Simulation summary

Calculations on In-site Pb (site 6 of 7) in monoclinic In7GaAs6Sb2 in Pm, No. 6 (1 in 14) with MACE-MPA-0 (machine-learned potential) yield a ΔE_sub of 0.80 eV.